DFT results

1. a free-standing (101) film of 6 cation layers cut from tetragonal (P42/nmc) Hf0.5Zr0.5O2, indexed on a 3.6 × 3.6 × 5.2 Å cell, Hf and Zr in alternate planes, bare, doped with 1 Ti for Hf per 45 Å² cell, dopants in the outermost cation layer: one-shot HSE06 on r2SCAN+rVV10 orbitals and geometries (remark: the same calculation in r2SCAN+rVV10 missed its lab check; the doped film is only metastable) segregation energy from the film's middle (negative if favorable) -0.153 eV per Ti
2. a free-standing (001) film of 6 cation layers cut from polar orthorhombic (Pca21) ZrO2, polar axis c, 1×2 cell, with 2 × (OH⁻ added on the positive face and H⁺ added on the negative face), doped with 1 Ti for Zr per 53 Å² cell, dopants in the outermost cation layer at the polarization's negative face: LDA on r2SCAN+rVV10 geometries (remark: the same calculation in r2SCAN+rVV10 missed its lab check) segregation energy from the film's middle (negative if favorable) -0.594 eV per Ti
3. slab model of the monoclinic HfO2 (001) surface (P21/c, free-standing, 6 cation layers), 2×1 cell, bare, doped with 1 Ti for Hf per 53 Å² cell, dopants in the outermost cation layer: PBEsol on r2SCAN+rVV10 geometries (remark: the same calculation in r2SCAN+rVV10 missed its lab check) segregation energy from the film's middle (negative if favorable) -0.567 eV per Ti